crystal & symmetry & theory & theoretical density [g/cm³] & average nearest-neighbor distance [angstrom] & mean bond length at the Zn site for 14-fold coordination [angstrom] \\
\hline
Al1 Fe1 Zn1 & Fmm2 & DFT-PBEsol & 6.628 & 2.446 & 2.710 \\